DFT results

- a-InGaZnO4 cooled at a rate of 3 × 10¹² K/s, O atom (bonded to 2 In, 1 Ga and 1 Zn; 3.74 Å from the defect) at an O vacancy (charge +2; the missing O was bonded to 2 In, 1 Ga and 1 Zn; nearest metals In at 2.3 Å, Zn at 2.4 Å, In at 2.4 Å, Ga at 2.7 Å and Zn at 3.2 Å): r2SCAN (remark: such values missed their lab check; a learned potential made the glass) C_Q(¹⁷O) 4.03 MHz, quadrupolar asymmetry parameter ηQ 0.32